Crystal  Symmetry  Case  Theory  Remark  Surface energy [J/m²]
Zn₂CdTe₃(100)  Cmc2₁, orthorhombic  19.7 Å slab  HSE06  -  0.2
TiVMoPt  F-43m  (110) surface, 6.5 Å film  MS0  doubtful: it includes the strain energy of another functional's geometry  2.6